First-principles data

trigonal CsFeGaF$_{6}$ in P312
functional: DFT-r2SCAN
a-axis lattice constant: 5.386 angstrom
c-axis length: 6.449 angstrom

Heusler TiCo$_{2}$Ga, substitutional Cu on the Co site, 1 out of 16
functional: DFT-PBEsol
a-axis lattice constant: 5.763 angstrom
doped-site bond distance d$_{avg}$, averaged over the 8 nearest neighbours: 2.513 angstrom
change in cell volume per atom: 0.529 %

rhombohedral ordered In$_{0.25}$Al$_{0.75}$P in R3m, substitutional Cd on the In site, 1 out of 4
functional: DFT-r2SCAN
a-axis lattice constant: 3.926 angstrom
c-axis length: 39.01 angstrom
doped-site bond distance d$_{avg}$, averaged over the 4 nearest neighbours: 2.514 angstrom
change in cell volume per atom: -0.352 %

MgLaYAl in F-43m
functional: DFT-PBEsol
a-axis lattice constant: 7.465 angstrom

monoclinic ordered Mg$_{0.2}$Cd$_{0.4}$Zn$_{0.4}$S in Cm
functional: DFT-HSE06
a-axis lattice constant: 13.28 angstrom
cell length b: 3.985 angstrom
c-axis length: 9.795 angstrom
volumetric mass density: 3.974 g/cm^3
average nearest-neighbour interatomic distance: 2.399 angstrom
angle β between the conventional lattice vectors a and c: 119.5 degrees

rhombohedral SrNi$_{4}$O$_{8}$ in R$\bar{3}$m
functional: DFT-PBEsol
a-axis lattice constant: 5.654 angstrom
c-axis length: 17.56 angstrom

hexagonal TiNbGaC in P$\bar{6}$m2, substitutional Si on the C site, 12.5% Si doping
functional: DFT-r2SCAN
a-axis lattice constant: 3.133 angstrom
c-axis length: 13.55 angstrom
doped-site bond distance d$_{avg}$, averaged over the 6 nearest neighbours: 2.332 angstrom
change in cell volume per atom: 3.254 %

Ti2MoNi9 in P4/mmm, Ag substituting for Ni (site 3 of 4), 1 in 36
functional: DFT-r2SCAN
a-axis lattice constant: 3.609 angstrom
c-axis length: 10.77 angstrom
doped-site bond distance d$_{avg}$, averaged over the 12 nearest neighbours: 2.615 angstrom
change in cell volume per atom: 1.538 %